Simulation summary

| compound | space group | system | theory | remark | result |
|---|---|---|---|---|---|
| GeSb<sub>2</sub>Te<sub>4</sub> | R3m | Se-on-Ge substitution (Se<sub>Ge</sub>), substituted fraction x = 1/4 | DFT (LDA) | doubtful: it includes the strain energy of another functional's geometry | ΔE<sub>sub</sub> 1.01 eV |
| AuY<sub>7</sub>O<sub>12</sub> | P1 | intermediate pair | DFT-HSE06 | doubtful: two programs disagree under PBEsol | energy change ΔE on forming the pair from isolated defects -1.780 eV |
| AgTa<sub>8</sub> (100) surface | I4/mmm | 9.6 Å thick film | WC | doubtful: it includes the strain energy of another functional's geometry | surface energy γ 3.43 J/m2 |
| Ti2Mo6CN3 | C2 | O substituting for N (next to 6 Mo), 1 in 9 | DFT-HSE06 | doubtful: it includes the strain energy of another functional's geometry | ΔE<sub>sub</sub> -0.73 eV |
| NbSmNaKO<sub>5</sub> | P4/nmm | - | DFT-PBEsol | - | magnetic moment 0.56 Bohr magnetons per atom |
| NbNi2Zn3 | P4/mmm | Mn substituting for Ni, 1 in 8 | DFT-r2SCAN | - | ΔE<sub>sub</sub> 0.37 eV |
| Ti2Sn | P63/mmc | Nb substituting for Ti (14-fold site), 1 in 24 | DFT-HSE06 | - | density of states within about 0.4 eV of the Fermi energy 0.514 states/eV per atom |
| Ru<sub>2</sub>SrBGe<sub>2</sub> | P4/mmm | Ba-on-Sr substitution (Ba<sub>Sr</sub>), substituted fraction x = 1/4 | optB88-vdW | doubtful: it includes the strain energy of another functional's geometry | ΔE<sub>sub</sub> 0.31 eV |
| W<sub>3</sub>CrTa<sub>4</sub>N<sub>4</sub> | I4mm | - | DFT-HSE06 | - | ΔH<sub>f</sub> -0.72 eV per atom |
| Ga<sub>4</sub>SrO<sub>7</sub> | C2/c | - | DFT-HSE06 | - | computed largest spacing between adjacent energy levels near the Fermi level 4.338 eV; computed energy gap between occupied and unoccupied states 4.338 eV |
| GaScY<sub>2</sub>N<sub>4</sub> | C2/m | neutral Ga-on-Y antisite (Ga<sub>Y</sub>), 32-atom supercell | DFT-r2SCAN | - | mean outward displacement of first-shell atoms from the defect site -0.120 Å; maximum host-atom displacement 0.404 Å |
| Al<sub>2</sub>ZnPt<sub>3</sub>Zr<sub>3</sub> (010) surface | Amm2 | 6.1 Å thick film | HSEsol+SOC | - | computed band gap 0.00 eV |
| RhAgRb<sub>2</sub>Cl<sub>6</sub> (110) surface | Fm-3m | 14.0 Å thick film | MS-B86bl | - | conduction band minimum below the vacuum level 5.20 eV |
| MoNb<sub>2</sub>Ge<sub>2</sub> | P4/mbm | - | PET-OMat-S (machine-learned potential) | - | ΔH<sub>f</sub> -0.28 eV per atom |
| CsCl-type KF (110) surface | - | 9.0 Å thick film | HLE17 | - | conduction band minimum below the vacuum level 0.92 eV |
| Zn<sub>2</sub>Mg<sub>2</sub>S<sub>3</sub>Se | P4/mmm | - | AM05 | - | average volume per atom 17.8 Å³ per atom |
| 1T-ZrTe<sub>2</sub> | - | - | DFT-HSE06 | - | density of states within about 0.4 eV of the Fermi energy 0.172 states/eV per atom |
| Ca2NiCuSn4 | Amm2 | (110) surface, 7.8 Å film | DFT-HSE06 | - | computed band gap 0.00 eV |
| Ni<sub>2</sub>MoSi<sub>3</sub> | R3m | Re-on-Mo substitution (Re<sub>Mo</sub>), substituted fraction x = 1/4 | DFT-r2SCAN | - | lattice parameter a 3.736 Å; unit-cell edge length c 20.21 Å; avg. dopant–NN distance (10 neighbors) 2.610 Å; ΔV<sub>atom</sub>/V<sub>atom</sub> -0.350 % |
| Cu<sub>2</sub>BeBr<sub>4</sub> (100) surface | I-42m | 11.2 Å thick film | sX-LDA | - | computed band gap 4.31 eV |
| FeGeOSe | Pca2<sub>1</sub> | two-dimensional structure, 2L | BEEF-vdW | not the ground state; doubtful: the cells may differ in a second way, such as a distortion that only some of them made, so their differences needn't come from the stated change | computed band gap 0.16 eV |
| InSbS | C2/m | two-dimensional structure, 4L | r2SCAN+D3(BJ) | - | hole effective mass m<sub>h</sub>* harmonically averaged over directions 6.618 m0 |
| Sn<sub>3</sub>TaS<sub>4</sub>Se<sub>4</sub> | P2/m | - | DFT-r2SCAN | - | density of states within about 0.4 eV of the Fermi energy 0.163 states/eV per atom |
| Al<sub>6</sub>CuPt<sub>3</sub> | P3m1 | - | DFT-HSE06 | - | density of states within about 0.2 eV of the Fermi energy 0.162 states/eV per atom |